When Zn2GaSbO6 (R3) is calculated with r2SCAN meta-GGA, the Zn 3d electron count per atom (filled states) is 9.9, the Zn 3d-band center vs. VBM (occupied states) is -4.16 eV, the Ga 4s electron count per atom (filled states) is 0.5, the Ga 4s-band center vs. VBM (occupied states) is -6.16 eV, the Ga 4p electron count per atom (filled states) is 0.8 and the Ga 4p-band center vs. VBM (occupied states) is -4.27 eV. We ran r2SCAN meta-GGA on bismuth scandium oxide (BiScO3) (R3m) and found that its Bi 6s electron count per atom (filled states) is 1.7, its Bi 6s-band center vs. VBM (occupied states) is -8.11 eV, its Bi 6p electron count per atom (filled states) is 1.4, its Bi 6p-band center vs. VBM (occupied states) is -3.01 eV, its Sc 3d electron count per atom (filled states) is 1.2 and its Sc 3d-band center vs. VBM (occupied states) is -2.54 eV. When CmSb5O12 (R-3m) is calculated with r2SCAN meta-GGA, the Cm 6d PDOS per atom integrated over occupied states is 1.0, the occupied Cm 6d band center relative to the VBM is -2.69 eV, the Cm 5f PDOS per atom integrated over occupied states is 7.1, the occupied Cm 5f band center relative to the VBM is -0.93 eV, the Sb 5s electron count per atom (filled states) is 1.0 and the Sb 5s-band center vs. VBM (occupied states) is -6.50 eV. We ran r2SCAN meta-GGA on GaAg3Ba3 (C2/m) and found that its Ba 5p electron count per atom (filled states) is 6.0, its occupied Ba 5p band center relative to the Fermi level is -14.38 eV, its Ag 4d electron count per atom (filled states) is 9.9, its occupied Ag 4d band center relative to the Fermi level is -4.98 eV, its Ga 4s electron count per atom (filled states) is 1.6 and its occupied Ga 4s band center relative to the Fermi level is -5.98 eV.